compound & symmetry & system & theory & remark & defect formation energy [eV] \\
\hline
Nb2TaN3 & No. 164 & neutral vacant N site (VN) (site 1 of 4), 48-atom simulation cell, with respect to the elemental phases & HSE06 & doubtful: it includes the strain energy of another functional's geometry & 3.2 \\
MgYIr4 & F-43m & neutral Y-on-Ir antisite, 24-atom cell, from the pure elements & r²SCAN+SOC & - & 1.2 \\
ordered ZnS0.75Te0.25 & No. 8 & neutral O in an interstitial position (O_{i}), 32-atom simulation cell, with respect to the elemental phases & PBEsol & - & -0.3 \\
Sc5MgSe6 & No. 12 & neutral Se interstitial (Se_{i}), 36-atom simulation cell, with respect to the elemental phases & MACE-MPA-0 (machine-learned potential) & - & 2.3 \\
ordered Hf0.25Ti0.75O2 & No. 8 & neutral vacant O site (VO) (site 5 of 8), 36-atom simulation cell, with respect to the elemental phases & r²SCAN+rVV10 & doubtful: it includes the strain energy of another functional's geometry & 6.4 \\
ordered W0.5Mo0.5S2 & - & neutral vacant Mo site (VMo) in a sheet, 24-atom simulation cell, with respect to the elemental phases & PET-OMAD-S+D3(BJ) (machine-learned potential) & - & 6.2 \\
Ca5GaGe2 & I4/mcm & neutral Ga vacancy, 32-atom cell, from the pure elements & vdW-DF-cx & doubtful: it includes the strain energy of another functional's geometry & 1.6 \\
InAlO2 & R-3m & neutral O interstitial, 28-atom cell, from the pure elements & PBEsol & - & -0.3 \\